First-principles data

[Rh(OH)(H$_2$O)$_5$]2+ in water, octahedral, singlet / B3LYP-D4/C-PCM with no outer waters / r(Rh-OH): 1.962 angstrom / min. Rh–water bond length: 2.048 angstrom / longest Rh–O(H2O) bond: 2.132 angstrom